Calculated properties

Calculations on C9H17NO4 (P2_1) with HSE06 hybrid DFT yield a calculated bandgap of 6.81 eV.
With GW (G0W0 from r2SCAN), we obtain for SrLa2S2F4 (I4/mmm) a calculated bandgap of 3.63 eV.
With r2SCAN+U, we obtain for Rb3Y3NpO8 (R-3m) a calculated bandgap of 2.26 eV.
With HSE06 hybrid DFT, we obtain for BaSr7MnTi7O24 (R3m) a calculated bandgap of 3.21 eV.
Calculations on K2SrUCl8 (P2/m) with HSE06 hybrid DFT yield a calculated bandgap of 3.17 eV.
Calculations on Ac3CuMn2O9 (P-3m1) with r2SCAN+U yield a calculated bandgap of 0.00 eV.
With HSE06 hybrid DFT, we obtain for monocalcium phosphate (P-1) a calculated bandgap of 7.72 eV.
With HSE06 hybrid DFT, we obtain for LaAsO4 (I41/amd) a calculated bandgap of 6.10 eV.
With HSE06 hybrid DFT, we obtain for Ag3Sn2Si3P6 (I-43m) a calculated bandgap of 0.51 eV.
Calculations on VSb2Se4 (C2/m) with HSE06 hybrid DFT yield a calculated bandgap of 1.21 eV.
With r2SCAN meta-GGA, we obtain for Zr4MoZn3 (P4/mmm) a calculated bandgap of 0.00 eV.
Calculations on RhPd2Bi (P4/mmm) with r2SCAN meta-GGA yield a calculated bandgap of 0.00 eV.
Calculations on Zr5In3B (P6_3/mcm) with r2SCAN meta-GGA yield a calculated bandgap of 0.00 eV.
Calculations on TaCu3Po4 (P-43m) with HSE06 hybrid DFT yield a calculated bandgap of 1.35 eV.
With HSE06 hybrid DFT, we obtain for Rb2NaUS4 (P2/m) a calculated bandgap of 2.32 eV.
Calculations on K2LiGdCl6 (Fm-3m) with HSE06 hybrid DFT yield a calculated bandgap of 6.16 eV.
With HSE06 hybrid DFT, we obtain for Zn4B6O12Te (I-43m) a calculated bandgap of 6.05 eV.
Calculations on Li4Ba2SrAs4 (Immm) with HSE06 hybrid DFT yield a calculated bandgap of 0.56 eV.
With r2SCAN meta-GGA, we obtain for Zn11InGa (C2/m) a calculated bandgap of 0.00 eV.
With HSE06 hybrid DFT, we obtain for Cs2B12I12 (R-3) a calculated bandgap of 2.67 eV.
With HSE06 hybrid DFT, we obtain for CaMn2(P2O7)2 (P1) a calculated bandgap of 2.91 eV.
With r2SCAN+rVV10, we obtain for La6Sb5Se (C2/m) a calculated bandgap of 0.00 eV.
Calculations on Ba2YSe3 (C2/m) with HSE06 hybrid DFT yield a calculated bandgap of 0.00 eV.
With r2SCAN meta-GGA, we obtain for BaGaSn (P3m1) a calculated bandgap of 0.00 eV.
With HSE06 hybrid DFT, we obtain for Ti2I5Br (Amm2) a calculated bandgap of 2.07 eV.
With HSE06 hybrid DFT, we obtain for C8H24FeGe4N2S10 (I-4) a calculated bandgap of 3.04 eV.
Calculations on CsSbO3 (R-3) with HSE06 hybrid DFT yield a calculated bandgap of 4.38 eV.
Calculations on Sr3ZnNiO6 (R-3c) with HSE06 hybrid DFT yield a calculated bandgap of 3.15 eV.
With HSE06 hybrid DFT, we obtain for Ca3As2P (P-62m) a calculated bandgap of 0.47 eV.
Calculations on C26H36N2O10Zn (C2) with HSE06 hybrid DFT yield a calculated bandgap of 5.02 eV.
With HSE06 hybrid DFT, we obtain for CsNaPdH2 (I4mm) a calculated bandgap of 0.81 eV.
Calculations on potassium tetrafluoroaluminate (P4/mbm) with HSE06 hybrid DFT yield a calculated bandgap of 9.54 eV.